When a (11-20)-oriented ordered MgSe<sub>0.5</sub>Te<sub>0.5</sub> surface (P3m1, #156) (13.2 Å thick film) is calculated with DFT (LDA) (remark: doubtful: it includes the strain energy of another functional's geometry), the γ<sub>surf</sub> is 0.41 J/m2. When the (11-20) surface of Ru3Ir2Ni (P3m1) (4.0 Å film) is calculated with r2SCAN+rVV10 (remark: doubtful: it includes the strain energy of another functional's geometry), the γ<sub>surf</sub> is 3.53 J/m2. We ran r2SCAN+D3(BJ) on the (010) surface of R-Nb2O5 (C2/m) (3.8 Å film) (remark: doubtful: it includes the strain energy of another functional's geometry) and found that its γ<sub>surf</sub> is 0.78 J/m2. When a (1 0 0)-oriented Sr<sub>2</sub>Cu<sub>2</sub>ZnO<sub>2</sub>S<sub>2</sub> surface (I4/mmm, #139) (7.9 Å thick film) is calculated with DFT (LDA) (remark: doubtful: it includes the strain energy of another functional's geometry), the γ<sub>surf</sub> is 0.94 J/m2. We ran SevenNet-0 (machine-learned potential) on a (0 0 1)-oriented Sc<sub>4</sub>In<sub>2</sub>O surface (I4/mmm, #139) (15.1 Å thick film) and found that its γ<sub>surf</sub> is 0.26 J/m2. We ran HISS on a (1 0 0)-oriented LuPb<sub>2</sub> surface (I4/mmm, #139) (5.8 Å thick film) (remark: doubtful: it includes the strain energy of another functional's geometry) and found that its γ<sub>surf</sub> is 0.74 J/m2. We ran HSEsol+SOC on a (1 0 0)-oriented AgSbS<sub>2</sub> surface (Pnma, #62) (12.3 Å thick film) (remark: doubtful: it includes the strain energy of another functional's geometry) and found that its γ<sub>surf</sub> is 0.41 J/m2. We ran r2SCAN+D3(BJ)-ATM on a (1 0 0)-oriented TiPd<sub>2</sub>Sn surface (I4/mmm, #139) (6.4 Å thick film) and found that its γ<sub>surf</sub> is 1.77 J/m2. When a (1 1 0)-oriented Ti<sub>4</sub>WRu<sub>3</sub> surface (P4/mmm, #123) (8.6 Å thick film) is calculated with DFT-HSE06 (remark: doubtful: it includes the strain energy of another functional's geometry), the γ<sub>surf</sub> is 3.04 J/m2. We ran r2SCAN+D3(BJ)-ATM+SOC on the (001) surface of KGaH2 (Cmcm) (18.0 Å film) (remark: doubtful: it includes the strain energy of another functional's geometry) and found that its γ<sub>surf</sub> is 0.72 J/m2. We ran PET-OMat-S (machine-learned potential) on the (100) surface of Sc2RuZn4 (P4/nmm) (10.0 Å film) and found that its γ<sub>surf</sub> is 1.31 J/m2. We ran DFT-r2SCAN on a (1 1 0)-oriented Au<sub>5</sub>Ag<sub>4</sub>Zn<sub>4</sub> surface (I4/m, #87) (14.2 Å thick film) and found that its γ<sub>surf</sub> is 1.05 J/m2. We ran WC on a (11-20)-oriented InGeGaTe<sub>3</sub> surface (P3m1, #156) (8.4 Å thick film) (remark: doubtful: it includes the strain energy of another functional's geometry) and found that its γ<sub>surf</sub> is 0.31 J/m2. When a (1 1 0)-oriented Ta<sub>3</sub>Ni<sub>2</sub> surface (I4/mmm, #139) (6.7 Å thick film) is calculated with DFT (LDA) (remark: doubtful: it includes the strain energy of another functional's geometry), the γ<sub>surf</sub> is 2.78 J/m2. When a (10-10)-oriented Ti<sub>6</sub>ZnTe<sub>2</sub> surface (P-62m, #189) (18.3 Å thick film) is calculated with optB86b-vdW (remark: doubtful: it includes the strain energy of another functional's geometry), the γ<sub>surf</sub> is 1.50 J/m2. When a (1 1 0)-oriented TiVFeCo surface (F-43m, #216) (6.1 Å thick film) is calculated with SevenNet-0 (machine-learned potential), the γ<sub>surf</sub> is 1.69 J/m2. We ran SevenNet-l3i5 (machine-learned potential) on a (0 1 0)-oriented BaPtBi<sub>3</sub> surface (Pmn2<sub>1</sub>, #31) (6.5 Å thick film) and found that its γ<sub>surf</sub> is 0.17 J/m2. When a (11-20)-oriented Fe<sub>5</sub>Pt surface (R-3m, #166) (3.9 Å thick film) is calculated with DFT-PBEsol (remark: not the ground state), the γ<sub>surf</sub> is 1.36 J/m2. We ran r2SCAN+SOC on the (111) surface of UGe3 (Pm-3m) (9.6 Å film) and found that its γ<sub>surf</sub> is 1.18 J/m2. When a (1 0 1)-oriented Hf<sub>4</sub>FeSi surface (P4/mcc, #124) (8.2 Å thick film) is calculated with r2SCAN+rVV10, the γ<sub>surf</sub> is 2.33 J/m2. We ran DFT (LDA) on a (0 1 0)-oriented AgSn<sub>2</sub>Se<sub>3</sub> surface (Immm, #71) (5.7 Å thick film) (remark: doubtful: it includes the strain energy of another functional's geometry) and found that its γ<sub>surf</sub> is 0.40 J/m2. We ran r2SCAN+SOC on the (100) surface of Cu8Ge (I4/mmm) (3.8 Å film) (remark: doubtful: it includes the strain energy of another functional's geometry) and found that its γ<sub>surf</sub> is 1.73 J/m2. We ran DFT-HSE06 on a (1 0 0)-oriented HfNb<sub>2</sub>Si<sub>2</sub> surface (P4/mbm, #127) (13.6 Å thick film) (remark: doubtful: it includes the strain energy of another functional's geometry) and found that its γ<sub>surf</sub> is 2.89 J/m2. When a (1 1 0)-oriented RhCo surface (I4<sub>1</sub>/amd, #141) (9.0 Å thick film) is calculated with DFT-r2SCAN, the γ<sub>surf</sub> is 2.35 J/m2. We ran HISS on a (1 1 0)-oriented IrNi<sub>3</sub>CuAl<sub>5</sub> surface (P4mm, #99) (6.2 Å thick film) (remark: doubtful: it includes the strain energy of another functional's geometry) and found that its γ<sub>surf</sub> is 1.84 J/m2. When the (110) surface of HfRhPdSn (F-43m) (9.2 Å film) is calculated with DFT-r2SCAN, the γ<sub>surf</sub> is 1.36 J/m2. When a (1 0 0)-oriented Fr<sub>2</sub>HgF<sub>2</sub>Cl<sub>2</sub> surface (I4/mmm, #139) (5.0 Å thick film) is calculated with DFT-HSE06, the γ<sub>surf</sub> is 0.13 J/m2. We ran PET-MAD-S 1.6 (machine-learned potential) on a (1 1 0)-oriented CuAu<sub>5</sub>Sn<sub>4</sub> surface (I4, #79) (17.8 Å thick film) and found that its γ<sub>surf</sub> is 0.56 J/m2. When a (0 1 0)-oriented BaIrO<sub>5</sub> surface (P-1, #2) (11.6 Å thick film) is calculated with HSE12s (remark: doubtful: it includes the strain energy of another functional's geometry), the γ<sub>surf</sub> is 0.31 J/m2. When a (11-20)-oriented ordered In<sub>0.8</sub>Al<sub>0.2</sub>P<sub>0.8</sub>Sb<sub>0.2</sub> surface (Cm, #8) (8.4 Å thick film) is calculated with DFT-r2SCAN, the γ<sub>surf</sub> is 0.56 J/m2. We ran DFT-HSE06 on a (1 1 0)-oriented MgHfNi<sub>2</sub>Bi<sub>2</sub> surface (I-42d, #122) (6.5 Å thick film) (remark: doubtful: it includes the strain energy of another functional's geometry) and found that its γ<sub>surf</sub> is 1.25 J/m2. When a (0 0 1)-oriented AuZn<sub>5</sub> surface (P2<sub>1</sub>/m, #11) (11.3 Å thick film) is calculated with DFT-r2SCAN, the γ<sub>surf</sub> is 0.91 J/m2.